Relaxed structures from a DFT study of interstitial Ru in In3AlAs4 (P-43m)

They can include metastable forms and reference structures, such as a clean host or a free molecule. Learned potentials proposed many of the starting structures, and made any amorphous part.

A periodic cell (Al6As24In18Ru, charge -1, atomic moments summing to 0.9 μB), relaxed in r2SCAN+rVV10 with forces of up to 0.14 eV/Å left:
49
Lattice="-5.9727 -5.9727 5.9727 -5.9727 5.9727 5.9727 -5.9727 0 -11.9455" pbc="T T T"
In -9.013 -0.03 -8.887
As -7.499 1.469 -7.356
As -10.474 -1.502 -7.273
Al -5.953 0.056 -6.037
Al -11.954 -0.019 -5.938
In -9.029 3.032 -5.878
In -8.982 -3.146 -5.716
As -10.901 -4.517 -4.559
As -7.351 -1.36 -4.583
As -4.527 1.476 -4.611
As -10.589 1.449 -4.486
In -3.01 0.028 -3.074
In -5.87 -2.86 -2.991
In -8.904 0.06 -3.039
In -12.128 -2.907 -2.941
In -14.998 0.094 -2.878
In -11.995 2.989 -2.87
As -10.373 -1.531 -1.553
As -10.468 4.609 -1.48
As -4.463 -1.391 -1.402
As -7.356 1.443 -1.434
As -13.321 1.362 -1.281
In -8.821 -3.082 -0.096
Al -11.744 -0.17 -0.113
Al -5.958 0.005 0.012
Al -0.199 -0.046 -0.027
In -8.923 3.032 -0.042
As -7.375 -1.453 1.41
As -13.303 -1.418 1.388
Ru -13.024 1.183 1.425
As -10.444 1.435 1.359
As -7.369 4.57 1.401
As -1.515 -1.482 1.489
As -4.555 1.424 1.472
In -15.102 0.108 2.771
In -8.937 0.014 2.944
In -11.923 -2.963 2.975
In -5.961 -2.951 3.036
In -5.984 3.011 3
As -13.292 1.358 4.364
As -7.484 -4.527 4.497
As -10.468 -1.43 4.528
As -7.383 1.412 4.542
As -4.609 4.571 4.597
Al -11.924 -0.002 5.906
In -8.972 -2.992 6.008
In -8.969 2.918 5.999
As -7.519 -1.337 7.442
As -10.575 1.434 7.417

A periodic cell (Al6As24In18Ru, charge -1, atomic moments summing to 0.9 μB), relaxed in r2SCAN+rVV10 with forces of up to 0.16 eV/Å left:
49
Lattice="-5.9727 -5.9727 5.9727 -5.9727 5.9727 5.9727 -5.9727 0 -11.9455" pbc="T T T"
In -9.015 -0.023 -8.9
As -7.48 1.48 -7.397
As -10.473 -1.496 -7.286
Al -5.96 0.097 -6.028
Al -11.961 -0.019 -5.949
In -9.033 3.001 -5.907
In -8.905 -3.079 -5.742
As -10.754 -4.542 -4.566
As -7.383 -1.261 -4.563
As -4.527 1.487 -4.58
As -10.618 1.464 -4.494
In -5.946 -2.872 -3.056
In -12.086 -2.95 -3.015
In -3.017 0.03 -3.026
In -8.949 0.118 -3.001
In -14.971 0.077 -2.879
In -12.024 3.01 -2.888
As -10.371 -1.568 -1.579
As -4.515 -1.421 -1.43
As -7.384 1.467 -1.398
As -10.506 4.596 -1.444
As -13.306 1.357 -1.289
In -8.832 -3.063 -0.054
Al -11.725 -0.213 -0.141
Al -5.973 -0.003 0.003
Al -0.13 -0.033 -0.025
In -8.948 3.047 0.012
As -10.466 1.393 1.342
As -13.329 -1.448 1.37
As -7.38 -1.441 1.433
Ru -13.004 1.116 1.376
As -7.38 4.593 1.425
As -1.508 -1.448 1.463
As -4.565 1.416 1.457
In -15.045 0.048 2.862
In -11.952 -2.964 2.985
In -5.954 -2.962 3.029
In -8.96 0.014 2.968
In -5.995 3.002 2.983
As -13.304 1.372 4.424
As -7.458 -4.525 4.52
As -10.491 -1.435 4.54
As -7.392 1.417 4.541
As -4.598 4.551 4.572
Al -11.92 0.006 5.936
In -8.978 -2.995 6.004
In -8.973 2.945 5.982
As -7.506 -1.354 7.425
As -10.542 1.435 7.422

A periodic cell (Al6As24In18Ru, charge +3, atomic moments summing to 0.8 μB), relaxed in r2SCAN+rVV10:
49
Lattice="-5.9727 -5.9727 5.9727 -5.9727 5.9727 5.9727 -5.9727 0 -11.9455" pbc="T T T"
In -8.947 0.033 -8.967
As -7.418 1.448 -7.368
In -9.127 -2.865 -6.058
In -9.001 3.037 -5.987
Al -11.945 5.935 -5.968
Al -5.983 0.026 -5.949
As -7.37 -1.545 -4.583
As -4.537 1.448 -4.553
As -10.477 -4.556 -4.547
As -13.363 -1.404 -4.519
As -10.521 1.442 -4.529
As -13.358 4.533 -4.493
In -11.962 -2.993 -2.976
In -8.925 -0.014 -3.047
In -2.948 0.057 -3.002
In -11.976 2.948 -2.933
In -5.818 -2.789 -2.843
As -10.424 -1.487 -1.518
As -7.415 1.431 -1.459
As -4.427 -1.311 -1.322
As -13.417 1.392 -1.29
As -10.596 4.489 -1.347
In -8.916 -3.044 -0.07
Al -11.843 -0.147 -0.108
Al -5.991 0.045 0.023
In -8.958 2.981 -0.001
As -7.421 -1.443 1.377
As -13.35 -1.336 1.434
Ru -13.246 1.399 1.408
As -10.628 1.412 1.44
As -4.55 1.458 1.443
As -7.419 4.564 1.406
In -11.91 -2.951 3.009
In -6.012 -2.992 2.958
In -8.988 -0.085 2.985
In -6.006 2.991 2.967
In -15.079 -0.122 3.064
As -13.306 1.387 4.361
As -4.636 -1.343 4.464
As -7.452 1.432 4.496
As -4.593 4.529 4.536
As -7.368 -4.533 4.575
As -10.487 -1.466 4.577
Al -11.914 -0.034 5.94
In -8.92 -2.999 6.008
Al -6.011 0.049 5.976
In -8.92 2.97 6.007
As -10.531 1.442 7.392
In -9.024 -0.047 8.971

A periodic cell (Al6As24In18Ru, charge +3, atomic moments summing to 2.4 μB), relaxed in r2SCAN+rVV10:
49
Lattice="-5.9727 -5.9727 5.9727 -5.9727 5.9727 5.9727 -5.9727 0 -11.9455" pbc="T T T"
As -7.438 -1.464 -10.444
In -8.979 0.022 -8.936
As -7.463 1.444 -7.333
In -9.184 -2.991 -5.957
Al -5.997 -0.009 -5.981
In -9.049 3.029 -5.962
As -7.383 -1.571 -4.587
As -4.566 1.441 -4.588
As -10.701 -4.55 -4.517
As -10.547 1.446 -4.493
In -8.919 -0.01 -3.059
In -2.951 0.077 -3.049
In -12.075 -2.955 -2.94
In -11.971 2.984 -2.902
In -5.801 -2.746 -2.831
As -10.404 -1.515 -1.538
As -7.363 1.414 -1.501
As -10.532 4.506 -1.36
As -4.363 -1.314 -1.327
As -13.4 1.406 -1.276
Al -11.829 -0.176 -0.153
In -8.904 -3.083 -0.089
Al -5.961 0.032 0.001
Al -0.113 -0.045 0.002
In -8.869 2.978 -0.048
As -7.405 -1.456 1.346
As -13.367 -1.321 1.421
Ru -13.034 1.382 1.44
As -10.508 1.433 1.42
As -4.555 1.451 1.449
As -7.394 4.568 1.397
In -5.997 -2.965 2.976
In -11.897 -2.931 2.983
In -8.905 -0.063 2.984
In -15.138 -0.018 2.98
In -5.987 3.007 2.977
As -13.274 1.382 4.325
As -7.408 -4.515 4.541
As -10.461 -1.448 4.54
As -4.606 -1.381 4.529
As -7.4 1.432 4.516
As -4.617 4.557 4.572
Al -11.904 -0.042 5.914
In -8.935 -2.999 6.012
Al -6.001 0.027 6.002
In -8.924 2.916 6.025
As -7.45 -1.37 7.441
As -10.565 1.436 7.399
In -9.05 -0.009 9.005

A periodic cell (Al6As24In18Ru, charge +3, net moment 1 μB), relaxed in HSE06:
49
Lattice="-5.9727 -5.9727 5.9727 -5.9727 5.9727 5.9727 -5.9727 0 -11.9455" pbc="T T T"
As -7.386 -1.434 -10.465
As -7.414 1.45 -7.375
In -9.135 -2.854 -6.062
Al -5.982 0.03 -5.952
In -8.997 3.032 -5.989
Al -11.938 5.936 -5.97
As -7.369 -1.544 -4.584
As -4.534 1.45 -4.554
As -10.454 -4.56 -4.547
As -13.359 -1.414 -4.518
As -10.514 1.444 -4.525
In -11.954 -2.999 -2.981
In -8.926 -0.013 -3.04
In -2.942 0.059 -3.001
In -11.973 2.952 -2.941
In -5.824 -2.779 -2.84
As -10.423 -1.492 -1.517
As -7.424 1.438 -1.459
As -4.421 -1.312 -1.32
As -13.418 1.401 -1.285
As -10.601 4.482 -1.345
In -8.918 -3.043 -0.069
Al -11.85 -0.154 -0.113
Al -5.997 0.045 0.02
In -8.964 2.983 0.004
As -7.426 -1.446 1.382
As -13.354 -1.332 1.441
Ru -13.255 1.409 1.406
As -10.643 1.415 1.439
As -4.548 1.45 1.439
As -7.419 4.561 1.406
In -11.909 -2.957 3.011
In -6.012 -2.997 2.959
In -8.99 -0.081 2.986
In -2.981 0.035 2.978
In -6.002 2.985 2.962
In -15.082 -0.128 3.077
As -13.305 1.392 4.358
As -4.641 -1.342 4.461
As -7.449 1.434 4.495
As -4.587 4.524 4.534
As -7.371 -4.53 4.58
As -10.486 -1.466 4.57
Al -11.912 -0.033 5.938
In -8.931 -2.998 6.008
Al -6.012 0.049 5.98
In -8.916 2.965 6.011
As -10.525 1.438 7.396
In -9.021 -0.055 8.965

A periodic cell (Al6As24In18Ru, charge +2), relaxed in DD-RSH-CAM:
49
Lattice="-5.9727 -5.9727 5.9727 -5.9727 5.9727 5.9727 -5.9727 0 -11.9455" pbc="T T T"
In -8.939 0.041 -8.976
As -7.392 1.441 -7.376
In -9.125 -2.853 -6.107
In -8.976 3.026 -5.984
Al -5.998 -0.004 -5.935
As -10.396 -4.569 -4.556
As -7.385 -1.575 -4.564
As -4.549 1.437 -4.55
As -13.353 -1.422 -4.513
As -10.502 1.433 -4.534
As -13.336 4.549 -4.506
In -11.915 -3.019 -2.999
In -8.933 -0.041 -3.031
In -2.943 0.051 -2.996
In -11.961 2.942 -2.951
In -5.815 -2.838 -2.846
As -10.462 -1.475 -1.484
As -7.417 1.434 -1.471
As -4.44 -1.318 -1.328
As -13.417 1.417 -1.321
As -10.6 4.474 -1.34
In -8.936 -3.038 -0.056
Al -11.868 -0.078 -0.093
Al -17.875 -0.023 0.002
Al -6.001 0.044 0.014
In -8.971 2.952 0.008
As -7.442 -1.427 1.387
As -13.367 -1.325 1.422
Ru -13.346 1.418 1.408
As -10.625 1.421 1.437
As -4.548 1.45 1.43
As -7.422 4.554 1.399
In -6.015 -2.99 2.945
In -11.926 -2.946 2.991
In -9.011 -0.043 2.988
In -6.007 2.982 2.963
In -15.047 -0.131 3.114
As -4.649 -1.322 4.449
As -13.318 1.406 4.407
As -7.447 1.431 4.511
As -4.578 4.516 4.529
As -7.359 -4.536 4.575
As -10.498 -1.459 4.571
Al -11.921 -0.019 5.943
In -8.928 -2.994 5.998
Al -6.015 0.049 5.986
In -8.919 2.98 6.013
As -10.518 1.43 7.399
In -8.997 -0.037 8.982

A periodic cell (Al6As24In18Ru, charge +1, net moment 1 μB), relaxed in DD-RSH-CAM with forces of up to 0.12 eV/Å left:
49
Lattice="-5.9727 -5.9727 5.9727 -5.9727 5.9727 5.9727 -5.9727 0 -11.9455" pbc="T T T"
As -7.416 -1.46 -10.452
In -8.968 0.02 -8.94
As -7.446 1.438 -7.335
In -9.162 -2.961 -5.997
Al -6 -0.026 -5.956
Al -11.975 0.037 -5.931
In -9.003 3.04 -5.934
As -7.381 -1.576 -4.569
As -4.547 1.443 -4.594
As -10.647 -4.551 -4.526
As -10.518 1.435 -4.494
In -8.915 -0.053 -3.032
In -2.959 0.047 -3.044
In -12.03 -2.97 -2.941
In -14.988 -0.002 -2.926
In -11.97 2.952 -2.904
As -10.472 -1.465 -1.477
As -7.362 1.424 -1.504
As -4.424 -1.345 -1.365
As -10.54 4.497 -1.361
As -13.414 1.412 -1.306
In -8.91 -3.05 -0.102
Al -11.818 -0.033 -0.042
Al -5.971 0.026 -0.008
Al -0.08 -0.03 0.008
In -8.882 2.966 -0.027
As -7.401 -1.457 1.361
As -13.361 -1.326 1.417
Ru -13.277 1.405 1.419
As -10.445 1.433 1.415
As -4.551 1.437 1.44
As -7.375 4.571 1.388
In -5.998 -2.985 2.96
In -11.908 -2.931 2.955
In -15.103 -0.045 3.005
In -8.918 -0.033 2.965
In -5.989 2.998 2.976
In -11.735 3.092 3.058
As -13.308 1.401 4.365
As -7.412 -4.529 4.542
As -10.469 -1.435 4.531
As -4.627 -1.37 4.516
As -7.403 1.431 4.534
As -4.602 4.544 4.571
Al -11.917 -0.007 5.901
In -8.954 -2.987 5.996
In -8.935 2.952 6.013
As -7.44 -1.393 7.441
As -10.536 1.419 7.4

A periodic cell (Al6As24In18Ru, net moment 2 μB), relaxed in DD-RSH-CAM with forces of up to 0.12 eV/Å left:
49
Lattice="-5.9727 -5.9727 5.9727 -5.9727 5.9727 5.9727 -5.9727 0 -11.9455" pbc="T T T"
As -7.407 1.449 -7.411
In -9.005 -2.924 -6.007
Al -5.981 0.043 -5.967
In -8.973 2.992 -5.969
As -10.512 -4.563 -4.558
As -7.394 -1.394 -4.554
As -10.534 1.44 -4.537
As -4.534 1.451 -4.545
In -11.944 -2.996 -3.015
In -14.947 -0.003 -2.968
In -8.957 0.022 -2.993
In -2.975 0.017 -3.002
In -11.975 2.983 -2.977
In -5.976 2.993 -2.976
In -5.921 -2.901 -2.944
As -10.48 -1.467 -1.468
As -4.505 -1.386 -1.391
As -13.376 1.413 -1.421
As -7.405 1.436 -1.419
As -10.563 4.516 -1.38
Al -11.889 -0.065 -0.055
In -8.925 -3.008 -0.021
Al -5.986 0.014 0.017
In -8.961 2.982 0.024
As -13.367 -1.444 1.422
As -7.407 -1.428 1.428
As -1.433 -1.424 1.428
Ru -13.295 1.332 1.38
As -10.52 1.415 1.425
As -4.546 1.435 1.434
As -7.395 4.552 1.425
In -5.981 -2.99 2.974
In -15.003 -0.073 3.042
In -8.978 -0.008 2.99
In -2.981 0.01 2.982
In -5.984 2.985 2.983
As -7.399 -4.54 4.542
As -4.579 -1.393 4.52
As -13.352 1.41 4.509
As -7.411 1.426 4.538
As -4.56 4.536 4.542
As -10.512 -1.439 4.555
In -8.954 -2.992 5.978
Al -11.937 -0.001 5.961
Al -5.994 0.016 5.987
In -8.951 2.972 5.986
Al -5.975 5.968 5.964
As -7.413 -1.422 7.408
As -10.519 1.425 7.404

A periodic cell (Al6As24In18Ru, charge +4), relaxed in DD-RSH-CAM with forces of up to 0.10 eV/Å left:
49
Lattice="-5.9727 -5.9727 5.9727 -5.9727 5.9727 5.9727 -5.9727 0 -11.9455" pbc="T T T"
As -7.347 1.369 -7.486
In -8.923 -2.79 -5.974
Al -11.931 -0.005 -5.974
In -8.975 2.766 -6.009
Al -5.993 0.037 -5.944
As -10.553 -4.627 -4.628
As -4.569 1.488 -4.573
As -7.352 -1.398 -4.49
As -10.555 1.369 -4.475
In -11.828 3.142 -3.075
In -5.936 -2.969 -2.957
In -8.917 0.022 -2.958
In -3.061 0.018 -3.007
In -11.928 -2.868 -2.863
In -5.843 2.942 -2.835
As -13.43 1.337 -1.488
As -10.439 -1.384 -1.367
As -4.551 -1.398 -1.422
As -7.404 1.451 -1.398
As -10.525 4.542 -1.335
As -16.115 -1.078 -1.075
Al -5.972 0.007 0.011
Al -0.186 -0.008 -0.024
In -8.922 2.981 0.047
In -8.912 -2.963 0.055
Al -11.828 0.052 0.051
Ru -14.62 0.322 0.322
As -13.432 -1.481 1.349
As -1.507 -1.468 1.422
As -4.498 1.437 1.406
As -7.354 -1.419 1.456
As -10.473 1.462 1.49
As -7.401 4.612 1.456
In -6.118 2.847 2.827
In -5.965 -3.001 2.998
In -8.886 0.015 2.985
In -3.005 -0.012 2.963
In -14.906 0.008 3.18
As -7.446 -4.546 4.476
As -4.564 -1.407 4.52
As -10.472 -1.35 4.561
As -13.33 1.476 4.583
As -7.375 1.467 4.605
In -8.96 -3.007 5.914
In -9.021 2.977 5.944
Al -11.944 0.005 5.974
As -7.326 -1.526 7.32
As -10.55 1.439 7.378
In -8.949 -0.067 8.727

A periodic cell (Al6As24In18Ru, charge -2), relaxed in DD-RSH-CAM with forces of up to 0.11 eV/Å left:
49
Lattice="-5.9727 -5.9727 5.9727 -5.9727 5.9727 5.9727 -5.9727 0 -11.9455" pbc="T T T"
In -8.933 0.049 -8.968
As -7.357 1.482 -7.442
In -8.999 -2.786 -6.052
Al -5.934 0.109 -5.955
In -8.96 2.932 -5.955
Al -11.945 -5.96 -5.948
Al -11.962 0.054 -5.921
As -7.422 -1.224 -4.57
As -10.529 -4.648 -4.479
As -10.551 1.472 -4.477
As -4.483 1.475 -4.502
In -11.847 -2.957 -3.029
In -11.979 3.133 -2.981
In -3.116 -0.091 -2.87
In -14.857 0.015 -2.946
In -8.962 0.07 -2.909
As -4.825 -1.62 -1.625
As -13.14 1.341 -1.526
As -10.462 -1.463 -1.398
As -16.451 -1.411 -1.397
As -7.347 1.444 -1.365
As -10.505 4.553 -1.35
In -8.88 -2.99 0.018
Al -5.871 -0.059 -0.041
Al -11.86 -0.032 0.072
In -8.904 3 0.05
Ru -14.194 0.858 0.608
As -13.358 -1.512 1.434
As -7.351 -1.403 1.449
As -1.498 -1.411 1.37
As -10.348 1.357 1.447
As -4.548 1.448 1.432
As -7.409 4.59 1.505
In -12.654 2.346 2.202
In -11.912 -2.967 3.039
In -5.981 -3.017 2.978
In -5.958 3.013 3.013
In -14.847 -0.034 3.136
In -8.855 0.005 3.078
As -7.408 -4.585 4.52
As -4.622 -1.335 4.487
As -10.476 -1.408 4.593
As -13.252 1.439 4.635
As -7.399 1.515 4.633
In -9.118 3.094 5.891
In -8.925 -3.017 5.97
Al -11.897 0 6.061
As -7.39 -1.444 7.391
As -10.452 1.429 7.443

A periodic cell (Al6As24In18Ru, charge -4), relaxed in DD-RSH-CAM with forces of up to 0.16 eV/Å left:
49
Lattice="-5.9727 -5.9727 5.9727 -5.9727 5.9727 5.9727 -5.9727 0 -11.9455" pbc="T T T"
In -8.832 -0.008 -8.923
As -7.231 1.523 -7.503
As -10.488 -1.409 -7.386
Al -6.004 0 -5.996
In -8.865 2.916 -5.964
In -9.188 -2.979 -5.643
As -10.932 -4.82 -4.883
As -13.173 -1.534 -4.473
As -7.213 -1.466 -4.517
As -10.447 1.349 -4.519
In -3.033 0.04 -3.218
Ru -8.522 -3.016 -2.977
In -14.77 -0.069 -2.959
In -6.021 2.978 -3.016
In -11.265 -2.945 -2.923
In -9.051 -0.337 -2.918
In -11.906 2.903 -2.941
As -7.439 1.358 -1.488
As -10.516 4.599 -1.475
As -4.429 -1.325 -1.416
As -13.567 1.613 -1.324
As -10.906 -0.962 -1.118
In -9.132 -2.779 -0.35
In -8.972 2.977 -0.09
Al -5.955 0.025 -0.026
Al -12.246 0.33 0.324
As -10.542 -4.432 1.277
As -7.373 -1.5 1.315
As -7.356 4.51 1.338
As -4.438 1.358 1.383
As -13.552 -1.354 1.586
As -10.473 1.536 1.554
In -5.912 -2.991 2.947
In -8.914 -0.085 2.902
In -15.175 0.309 2.893
In -5.955 2.885 2.859
In -11.845 2.96 3.221
As -7.42 -4.632 4.368
As -4.47 4.353 4.397
As -10.406 -1.543 4.516
As -7.41 1.4 4.488
As -13.389 1.302 4.682
Al -6.118 5.651 5.655
Al -11.812 -0.032 5.9
In -8.785 -3.037 5.982
Al -5.974 0.009 5.972
In -8.984 2.925 5.952
As -10.438 1.333 7.44
As -7.41 4.407 7.38

A periodic cell (Al6As24In18Ru, charge -3, net moment 1 μB), relaxed in DD-RSH-CAM:
49
Lattice="-5.9727 -5.9727 5.9727 -5.9727 5.9727 5.9727 -5.9727 0 -11.9455" pbc="T T T"
As -7.357 1.486 -7.488
In -8.961 -2.781 -6.046
Al -5.942 0.153 -5.966
Al -11.984 0.041 -5.924
In -8.959 2.863 -5.944
As -7.414 -1.165 -4.57
As -10.541 -4.673 -4.507
As -10.6 1.469 -4.468
As -4.48 1.486 -4.503
In -11.817 -2.96 -3.046
In -11.999 3.146 -2.961
In -3.118 -0.101 -2.885
In -14.846 0.002 -2.939
In -8.975 0.104 -2.914
As -4.833 -1.62 -1.63
As -13.125 1.315 -1.542
As -16.431 -1.426 -1.378
As -10.465 -1.443 -1.386
As -7.343 1.452 -1.368
As -10.5 4.582 -1.354
In -8.877 -2.996 0.012
Al -5.873 -0.06 -0.041
Al -0.012 -0.001 0.012
In -8.917 2.992 0.042
Al -11.862 -0.005 0.12
Ru -14.181 0.867 0.612
As -13.393 -1.533 1.413
As -7.34 -1.413 1.446
As -1.512 -1.426 1.355
As -4.554 1.454 1.425
As -10.332 1.38 1.491
As -7.411 4.568 1.508
In -12.678 2.363 2.207
In -11.93 -2.957 3.021
In -5.966 -3.011 2.983
In -2.971 0.038 2.959
In -5.947 3.022 3.031
In -14.815 0 3.133
In -8.838 -0.009 3.079
As -7.411 -4.595 4.502
As -4.616 -1.336 4.503
As -10.484 -1.406 4.592
As -7.398 1.511 4.63
As -13.22 1.437 4.677
In -9.132 3.084 5.887
In -8.925 -3.021 5.951
Al -11.894 -0.015 6.095
As -7.394 -1.461 7.383
As -10.444 1.418 7.457

A periodic cell (Al6As24In18Ru, charge -1, net moment 1 μB), relaxed in DD-RSH-CAM with forces of up to 0.17 eV/Å left:
49
Lattice="-5.9727 -5.9727 5.9727 -5.9727 5.9727 5.9727 -5.9727 0 -11.9455" pbc="T T T"
Al -5.977 -0.001 -11.937
As -7.37 1.466 -7.432
In -8.985 -2.748 -6.029
Al -5.926 0.106 -5.957
In -8.945 2.96 -5.962
Al -11.955 0.061 -5.938
As -7.386 -1.248 -4.555
As -10.52 1.462 -4.496
As -4.476 1.476 -4.511
As -10.55 -4.66 -4.434
In -11.894 -2.946 -3.005
In -14.875 -0.005 -2.96
In -11.963 3.091 -3.009
In -3.115 -0.09 -2.867
In -8.943 0.068 -2.918
As -4.825 -1.625 -1.633
As -13.183 1.345 -1.509
As -10.432 -1.484 -1.423
As -16.461 -1.424 -1.41
As -7.345 1.465 -1.389
As -10.541 4.504 -1.327
Al -5.864 -0.049 -0.064
In -8.863 -2.974 0.041
Al -11.797 -0.007 -0.001
In -8.89 3.002 0.059
Ru -14.287 0.846 0.657
As -13.372 -1.437 1.435
As -7.34 -1.379 1.448
As -1.489 -1.418 1.38
As -10.36 1.36 1.436
As -4.544 1.448 1.422
As -7.407 4.599 1.503
In -12.646 2.333 2.246
In -11.897 -2.952 3.011
In -5.986 -3.023 2.965
In -2.97 0.043 2.969
In -5.966 3.001 2.996
In -8.868 -0.003 3.079
In -14.887 -0.035 3.237
As -7.406 -4.584 4.52
As -4.624 -1.347 4.482
As -10.474 -1.415 4.592
As -7.404 1.512 4.619
As -13.253 1.439 4.657
In -9.107 3.102 5.881
In -8.921 -3.018 5.968
Al -11.878 -0.006 6.067
As -7.383 -1.433 7.38
As -10.441 1.44 7.436

A periodic cell (Al6As24In18Ru, charge +3, net moment 1 μB), relaxed in DD-RSH-CAM with forces of up to 0.15 eV/Å left:
49
Lattice="-5.9727 -5.9727 5.9727 -5.9727 5.9727 5.9727 -5.9727 0 -11.9455" pbc="T T T"
As -7.381 -1.429 -10.465
As -7.41 1.447 -7.367
In -9.145 -2.859 -6.077
In -8.998 3.031 -5.992
Al -11.938 5.938 -5.97
Al -5.988 0.022 -5.946
As -7.368 -1.556 -4.577
As -4.538 1.444 -4.559
As -10.459 -4.562 -4.548
As -13.354 -1.408 -4.518
As -10.512 1.44 -4.531
In -11.954 -3.002 -2.98
In -8.928 -0.016 -3.041
In -2.937 0.062 -3.005
In -11.965 2.949 -2.947
In -5.806 -2.773 -2.824
As -10.422 -1.495 -1.511
As -7.42 1.435 -1.462
As -4.411 -1.296 -1.307
As -13.412 1.404 -1.297
As -10.608 4.478 -1.336
In -8.915 -3.052 -0.071
Al -11.85 -0.147 -0.125
Al -6.001 0.049 0.021
In -8.969 2.97 0.001
As -7.431 -1.44 1.378
As -13.347 -1.331 1.437
Ru -13.259 1.408 1.411
As -10.645 1.416 1.443
As -4.55 1.45 1.436
As -7.42 4.56 1.397
In -11.903 -2.961 3.011
In -6.013 -2.993 2.958
In -8.997 -0.074 2.988
In -2.983 0.038 2.979
In -6.004 2.985 2.961
In -15.091 -0.133 3.085
As -13.294 1.39 4.359
As -4.649 -1.33 4.46
As -7.448 1.433 4.498
As -4.591 4.528 4.535
As -7.368 -4.532 4.583
As -10.487 -1.466 4.575
Al -11.911 -0.033 5.937
In -8.93 -2.997 6.009
Al -6.013 0.054 5.979
In -8.914 2.966 6.015
As -10.531 1.437 7.393
In -9.024 -0.052 8.962

A periodic cell (Al6As24In18Ru, charge +1, net moment 3 μB), relaxed in DD-RSH-CAM:
49
Lattice="-5.9727 -5.9727 5.9727 -5.9727 5.9727 5.9727 -5.9727 0 -11.9455" pbc="T T T"
As -7.408 1.392 -7.402
In -8.966 -2.878 -5.973
Al -5.947 0.016 -5.957
In -8.979 2.902 -5.989
As -13.336 -1.436 -4.579
As -4.515 1.444 -4.555
As -13.343 4.543 -4.563
As -10.565 -4.4 -4.524
As -7.362 -1.407 -4.54
As -10.544 1.421 -4.516
In -8.939 0 -3.007
In -2.966 0.001 -3.007
In -11.982 2.971 -2.964
In -12.012 -2.913 -2.876
In -5.934 2.901 -2.907
As -4.534 -1.414 -1.461
As -10.474 -1.403 -1.424
As -13.442 1.375 -1.379
As -7.424 1.403 -1.402
As -10.539 4.53 -1.421
In -8.933 -2.965 0.008
Al -11.874 0.018 0.018
Al -5.956 -0.014 -0.013
In -8.937 3.017 -0.002
Ru -15.184 -0.284 0.285
As -7.374 -1.422 1.429
As -4.51 1.427 1.374
As -10.481 1.465 1.43
As -7.372 4.562 1.414
As -13.239 -1.451 1.451
In -2.974 0.001 2.929
In -6.042 2.873 2.908
In -5.966 -2.989 2.982
In -8.955 -0.01 2.961
In -11.93 2.984 2.98
In -14.933 0.017 3.068
As -4.599 4.525 4.404
As -7.393 -4.542 4.526
As -10.508 -1.417 4.53
As -4.538 -1.391 4.493
As -13.355 1.448 4.553
As -7.424 1.408 4.551
In -8.937 -2.971 5.939
Al -5.951 0.007 5.948
In -8.947 3.026 5.938
Al -5.963 -5.95 5.953
Al -11.918 0.013 5.962
As -10.509 1.477 7.362
In -8.966 -0.004 8.846

A periodic cell (Al6As24In18Ru, charge +1, net moment 1 μB), relaxed in HSE06:
49
Lattice="-5.9727 -5.9727 5.9727 -5.9727 5.9727 5.9727 -5.9727 0 -11.9455" pbc="T T T"
As -7.385 1.457 -7.446
In -9.011 -2.813 -6.012
Al -5.971 0.092 -5.956
In -8.977 2.958 -5.995
As -10.391 -4.56 -4.562
As -4.484 1.454 -4.552
As -13.374 -1.412 -4.521
As -7.408 -1.329 -4.544
As -10.559 1.452 -4.536
As -13.353 4.534 -4.523
In -11.896 -2.998 -3.038
In -5.897 -2.798 -2.967
In -2.938 0.028 -2.984
In -8.985 0.066 -2.976
In -5.948 2.967 -2.976
In -14.963 -0.027 -2.936
In -11.983 2.966 -2.933
As -10.476 -1.46 -1.476
As -4.475 -1.363 -1.374
As -7.413 1.448 -1.412
As -13.412 1.411 -1.315
As -10.594 4.504 -1.344
In -8.904 -3.024 -0.091
Al -11.903 -0.115 -0.023
Al -17.874 -0.01 0.008
Al -5.986 0.022 0.021
In -8.977 2.98 0.027
As -13.379 -1.488 1.427
As -7.416 -1.447 1.4
Ru -13.341 1.355 1.421
As -10.589 1.425 1.436
As -4.547 1.448 1.436
As -7.403 4.567 1.4
In -5.984 -2.995 2.966
In -9.004 -0.041 2.971
In -2.973 0.018 2.961
In -5.994 2.994 2.966
In -15.016 -0.175 3.052
As -13.314 1.409 4.37
As -4.599 -1.361 4.49
As -7.444 1.432 4.497
As -4.566 4.507 4.548
As -7.365 -4.532 4.57
As -10.497 -1.47 4.55
Al -11.915 -0.003 5.918
In -8.938 -2.989 5.995
Al -6.021 0.033 5.97
In -8.938 2.972 5.989
As -10.509 1.424 7.403

A periodic cell (Al6As24In18Ru, charge +1, net moment 1 μB), relaxed in DD-RSH-CAM:
49
Lattice="-5.9727 -5.9727 5.9727 -5.9727 5.9727 5.9727 -5.9727 0 -11.9455" pbc="T T T"
As -7.381 1.452 -7.444
In -9.019 -2.808 -6.023
Al -5.973 0.088 -5.952
In -8.976 2.954 -5.997
As -10.387 -4.561 -4.564
As -4.485 1.45 -4.555
As -13.37 -1.409 -4.522
As -7.406 -1.337 -4.545
As -10.56 1.447 -4.54
As -13.347 4.538 -4.525
In -11.895 -3.001 -3.039
In -5.887 -2.794 -2.959
In -2.934 0.03 -2.984
In -8.984 0.061 -2.976
In -5.946 2.965 -2.978
In -14.961 -0.025 -2.936
In -11.983 2.962 -2.933
As -10.48 -1.459 -1.471
As -4.47 -1.353 -1.363
As -7.409 1.444 -1.412
As -13.412 1.411 -1.314
As -10.601 4.502 -1.337
In -8.903 -3.029 -0.095
Al -11.905 -0.114 -0.021
Al -17.871 -0.007 0.011
Al -5.987 0.025 0.023
In -8.974 2.978 0.028
As -13.379 -1.491 1.426
As -7.416 -1.445 1.395
Ru -13.343 1.365 1.422
As -10.59 1.426 1.435
As -4.55 1.449 1.433
As -7.4 4.572 1.394
In -5.987 -2.995 2.963
In -9.005 -0.041 2.969
In -2.973 0.019 2.958
In -5.994 2.998 2.966
In -15.018 -0.183 3.053
As -13.313 1.407 4.366
As -4.609 -1.352 4.485
As -7.442 1.431 4.497
As -7.36 -4.533 4.576
As -10.5 -1.466 4.552
As -4.567 4.512 4.553
Al -11.918 0.002 5.913
In -8.939 -2.986 5.995
Al -6.024 0.035 5.97
In -8.935 2.972 5.992
As -10.512 1.421 7.399
